GeAs2Te4 (space group R-3m), In substituting for Ge, 1 in 4 / optB88-vdW / calculated E_LUMO − E_HOMO: 0.000 eV
B20 GeRu / AM05 / calculated E_LUMO − E_HOMO: 0.118 eV
chalcopyrite ZnGeAs2 (space group I-42d), Pt substituting for Ge, 1 in 8 / r²SCAN+rVV10 / calculated E_LUMO − E_HOMO: 0.000 eV
scandium nickel bromide (Sc7NiBr12) (space group R-3, No. 148) / PBEsol0 / calculated E_LUMO − E_HOMO: 1.802 eV / largest atomic spin magnetic moment: 0.661 Bohr magnetons
barium calcium tin telluride (Ba2CaSnTe4) (space group P2/m, No. 10), neutral Te vacancy (next to 3 Ba, 2 Ca and 1 Sn), 32-atom cell / DD-r²SCANH / calculated E_LUMO − E_HOMO: 1.134 eV
magnesium zinc oxide (Mg3Zn4O7) (space group Imm2, No. 44), neutral Zn vacancy (site 1 of 2), 28-atom cell / RS-DDH (remark: doubtful: the k-mesh, or the interpolation on it, may be too coarse) / calculated E_LUMO − E_HOMO: 1.029 eV
cadmium zinc sulfide (Cd2Zn5S7) (space group Cm, No. 8), Sb incorporated on the Cd sublattice (site 1 of 2), 1 in 4 / r²SCAN50 / calculated E_LUMO − E_HOMO: 3.763 eV / net μ_spin per cell: 1 Bohr magnetons / largest atomic spin magnetic moment: 0.545 Bohr magnetons
Al4As3Ga2P3 (space group Pm, No. 6), Sn incorporated on the As sublattice (site 3 of 3), 1 in 6 / B3LYP / calculated E_LUMO − E_HOMO: 0.000 eV
LaPSe (space group Pnma, No. 62), neutral Se vacancy, 24-atom cell / r2SCAN / calculated E_LUMO − E_HOMO: 0.000 eV
platinum nickel oxide (PtNi3O6) (space group R3, No. 146), Pd incorporated on the Ni sublattice (site 3 of 3), 1 in 12 / r²SCAN+rVV10 / calculated E_LUMO − E_HOMO: 0.000 eV
CdCu2S4Si (space group Pmn2_1, No. 31), Ge incorporated on the Cu sublattice, 1 in 8 / DD-r²SCANH / calculated E_LUMO − E_HOMO: 1.091 eV / net μ_spin per cell: 1 Bohr magnetons / largest atomic spin magnetic moment: 0.320 Bohr magnetons
RbVOBr4 (space group C2), neutral Br interstitial, 28-atom cell / HISS / calculated E_LUMO − E_HOMO: 2.062 eV / net μ_spin per cell: 1 Bohr magnetons
BGa2InP4 (space group R3m, No. 160), Sn incorporated on the Ga sublattice (site 2 of 2), 1 in 8 / HSE06 / calculated E_LUMO − E_HOMO: 0.000 eV
Ge3SeSnTe3 (space group Pm, No. 6), Cu incorporated on the Sn sublattice, 1 in 4 / PBEsol / calculated E_LUMO − E_HOMO: 0.000 eV
chalcopyrite silver aluminium selenide, Bi incorporated on the Ag sublattice, 1 in 8 / revPBE0 / calculated E_LUMO − E_HOMO: 1.661 eV
RaThN2 (space group P63/mmc), neutral Th vacancy, 32-atom cell / HSE06 / calculated E_LUMO − E_HOMO: 0.000 eV / net μ_spin per cell: 4 Bohr magnetons / largest atomic spin magnetic moment: 0.427 Bohr magnetons
Al3B2InP6 (space group P1, No. 1), neutral antisite B on the P sublattice (site 6 of 6), 24-atom cell / r2SCAN / calculated E_LUMO − E_HOMO: 0.000 eV / calculated widest band gap in the vicinity of the Fermi level: 0.206 eV
S3TeZn4 (space group Cm, No. 8), As incorporated on the S sublattice (site 5 of 6), 1 in 12 / HSE06 / calculated E_LUMO − E_HOMO: 0.000 eV
S2Se6Sn3Ti (space group P3m1, No. 156), neutral antisite Ti on the Sn sublattice (site 2 of 3), 36-atom cell / r²SCAN+D3(BJ) / calculated E_LUMO − E_HOMO: 0.000 eV
GeMgNb2O8 (space group Cm, No. 8), Sn incorporated on the Nb sublattice (site 2 of 2), 1 in 8 / HSE06 / calculated E_LUMO − E_HOMO: 2.495 eV / net μ_spin per cell: 1 Bohr magnetons / largest atomic spin magnetic moment: 0.840 Bohr magnetons
WMo3S2Se6 (space group Pm), neutral Mo vacancy (site 3 of 3), 24-atom cell / rVV10 (remark: doubtful: the cell, or its vacuum, may be too small for this result) / calculated E_LUMO − E_HOMO: 0.179 eV
Sb4Te3 (space group R-3m, No. 166), Fe incorporated on the Sb sublattice (site 2 of 4), 1 in 32 / HSE06 (remark: doubtful: the moment doesn't fit the electron count, so bands are partly filled on this k-mesh) / calculated E_LUMO − E_HOMO: 0.000 eV / net μ_spin per cell: 4.5 Bohr magnetons / largest atomic spin magnetic moment: 3.590 Bohr magnetons
F2K3NaO6P2 (space group P-3m1, No. 164), neutral K vacancy (6-fold site), 28-atom cell / r²SCANh / calculated E_LUMO − E_HOMO: 0.000 eV / largest atomic spin magnetic moment: 0.128 Bohr magnetons
tantalum arsenide (TaAs) (space group I4_1md, No. 109), W incorporated on the As sublattice, 25% W / WC / calculated E_LUMO − E_HOMO: 0.000 eV
copper indium hafnium selenide (CuInHfSe4) (space group Imma, No. 74), Cd incorporated on the Cu sublattice, 1 in 4 / WC / calculated E_LUMO − E_HOMO: 0.000 eV
Sc5Al3N8 (space group R-3m), C substituting for N (site 3 of 4), 12.5% C / HSE06 / calculated E_LUMO − E_HOMO: 0.000 eV
α-Si3N4 (space group P31c), Pt substituting for Si (site 1 of 2), 1 in 12 / r²SCAN+D3(BJ) / calculated E_LUMO − E_HOMO: 0.714 eV
beryllium lanthanum lutetium sulfide (BeLa3LuS7) (space group P6_3, No. 173), Br incorporated on the S sublattice (site 1 of 3), 1 in 14 / HSE06 / calculated E_LUMO − E_HOMO: 0.000 eV
Mn2CoAl (space group F-43m), Pd substituting for Co, 1 in 8 / PBEsol (remark: doubtful) / calculated E_LUMO − E_HOMO: 0.000 eV
rubidium magnesium bismuth chloride (RbMgBiCl6) (space group P312, No. 149), neutral Cl vacancy, 27-atom cell / M08-SO / calculated E_LUMO − E_HOMO: 3.888 eV / net μ_spin per cell: 1 Bohr magnetons / largest atomic spin magnetic moment: 0.485 Bohr magnetons
In7PAsSb5 (space group P1), Bi substituting for Sb (site 4 of 5), 1 in 10 / SOGGA / calculated E_LUMO − E_HOMO: 0.000 eV
Zn8S3Se2Te3 (space group Pm), Sb substituting for Se (site 2 of 2), 1 in 4 / HSEsol / calculated E_LUMO − E_HOMO: 0.000 eV